Formula; Case; Theory; Remark; Segregation energy from a substitutional site in bulk Mo (negative if bound) [eV]
Ni located at the Σ7 (321)[-111] symmetrical tilt grain boundary in body-centred cubic Mo; substitutional at the most compressed Mo site, one solute per 0.93 nm²; r²SCAN; this method missed its lab check; -1.35